Computed values

compound; symmetry; system; method; remark; defect formation energy [eV]
SrIrZnO5; C2/c; neutral Ir-on-Zn antisite, 32-atom cell, from the pure elements; r²SCAN; doubtful; 2.7
ScBiS2; P1; neutral S vacancy (site 4 of 4), 32-atom cell, from the pure elements; r2SCAN+SOC; doubtful: it includes the strain energy of another functional's geometry; 2.5
In5GaAs4Sb2; Pmm2; neutral In vacancy (site 4 of 5), 24-atom cell, from the pure elements; HSE06; doubtful: it includes the strain energy of another functional's geometry; 2.9
Ga5NAs4; Imm2; neutral Ga monovacancy (next to 2 N), 30-atom cell, from the pure elements; HSE06; doubtful: it includes the strain energy of another functional's geometry; 2.8
TiPt3SSe7; Cm; neutral Pt vacancy (site 1 of 3), 24-atom cell, from the pure elements; r2SCAN+D3(BJ); -; 3.3
InGa3P3As; Pm; neutral P on the In site, 32-atom cell, from the pure elements; vdW-DF-cx; doubtful: it includes the strain energy of another functional's geometry; 1.9
Hf4Sb2AsP; P-3m1; neutral As self-interstitial, 32-atom cell, from the pure elements; r²SCAN; -; 3.7
scandium monoselenide; P63/mmc; neutral Sc monovacancy, 32-atom cell, Sc-rich; SG4; doubtful; 1.2
SnGe4SiN8; I-4; neutral N monovacancy (next to 2 Ge and 1 Si), 28-atom cell, from the pure elements; MACE-MPA-0 (machine-learned potential); -; 2.1
PbBi2S4; R-3m; neutral Bi vacancy, 28-atom cell, from the pure elements; PET-OMat-S (machine-learned potential); doubtful: it includes the strain energy of another functional's geometry; 3.6
SrAu3Ge; C2/m; neutral Ge monovacancy, 30-atom cell, from the pure elements; WC; doubtful: it includes the strain energy of another functional's geometry; 1.6
Al7P6As; R3m; neutral As-on-Al antisite (site 4 of 7), 56-atom cell, from the pure elements; AM05; doubtful: it includes the strain energy of another functional's geometry; 2.4
Sc2IrInO8; Cmmm; neutral O monovacancy (next to 1 In, 1 Ir and 1 Sc), 24-atom cell, from the pure elements; MACE-MPA-0 (machine-learned potential); -; 1.6
Pt9NiSi5; I-4m2; neutral Pt vacancy (site 1 of 5), 30-atom cell, from the pure elements; r²SCAN; -; 1.6
CuGeAsSe; R3m; neutral Cu on the As site, 28-atom cell, from the pure elements; PBEsol; -; 1.1
Sn3Si2; Cm; neutral Si vacancy (site 2 of 4), 30-atom cell, Si-rich; SevenNet-l3i5 (machine-learned potential); -; 1.5